First-principles data

Within LDA on r2SCAN+rVV10 geometries, a free-standing (011) film of 4 cation layers cut from polar orthorhombic (Pca21) Hf0.5Zr0.5O2 (polar axis c, Hf and Zr in alternate planes, 1×2 cell, with 1 × (O²⁻ added on the positive face and O²⁻ taken off on the negative face) per 75 Å² cell, faces named by its polarization as cut) (remark: not checked against measurements; the film left that phase as it relaxed, and what it became depends on the search; the bare film is only metastable) is found to have an energy change relative to the bare film per pair of surface charges added (negative = favorable) of -3.098 eV. Within r2SCAN on r2SCAN+rVV10 geometries, a freestanding HfO$_{2}$ membrane with (100) faces and 6 cation layers, derived from the antipolar orthorhombic Pbca polymorph (2 O removed from each face of the 26 Å² slab cell with 2 F added for each one, indexed using cell edges of 10.0, 5.2 and 5.0 Å) (remark: not checked against measurements; the bare film is only metastable) is found to have an energy of the exchange reaction between the bare film and HF, evolving H$_{2}$O, per O replaced by 2 F (negative if exothermic) of -2.650 eV.